Calculations on Ag$_2$Br$_2$Cl$_2$Hg (C2, No. 5) (shear strain of +3.38% between the [001] and [010] directions) with HSE06 yield a calculated VBM–CBM gap of 2.6 eV.
In experiments on unstrained HfO2 (monoclinic, P21/c), the band gap is 5.7 eV. With DD-PBE0, we obtain for baddeleyite-type HfO$_2$ ((010) in-plane biaxial strain of +2%, no out-of-plane cell relaxation) a calculated VBM–CBM gap of 6.0 eV.
Calculations on HfS$_2$Se$_2$Zr (C2/m, No. 12) (with the lattice vectors of HfVS$_2$Se$_2$) with rVV10 yield a calculated VBM–CBM gap of 0.0 eV.
Experiment gives Si0.5Ge0.5 (alloy, amorphous) an optical gap of 1.43 eV (film, hydrogenated a-Si,Ge:H, about 50 at.% Ge, magnetron sputtered, Tauc plot). Calculations on GeSi (Fmmm, No. 69) ((001) biaxial strain, ε = -1%) with HSE06 yield a calculated VBM–CBM gap of 0.4 eV.
With HSE06+D3(BJ), we obtain for SeS2 (C2) a calculated VBM–CBM gap of 2.3 eV.
Calculations on Ba4SrAu2S7O (Cm) (+1.5% biaxial strain in the (100) plane) with HSE06 yield a calculated VBM–CBM gap of 1.1 eV.
Calculations on BaRaTe$_6$ (P$\bar{4}$, No. 81) with HSE06 yield a calculated VBM–CBM gap of 1.2 eV.
Calculations on CdHg$_3$Te$_5$Zn (R3m, No. 160) with HSE06 yield a calculated VBM–CBM gap of 0.4 eV.